Computed values

V$_{2}$SiSe$_{5}$ (P$\bar{1}$) by r2SCAN+rVV10 -> E$_{f}$ -0.76 eV atom⁻¹
intermetallic ReFe (P4/nmm) by r2SCAN -> cell volume per atom 13.3 Å³/atom
Li$_{13}$Mn$_{4}$(PO$_{4}$)$_{3}$P$_{4}$ (I$\bar{4}$2m) by HSE06 -> calculated E$_{g}$ (direct) 2.25 eV, ρ 2.71 g/cm³, energy relative to competing phases 32 meV per atom
Mn$_{2}$SiTe$_{4}$ (Pccm) by r2SCAN+rVV10 -> cell volume per atom 31.3 Å³/atom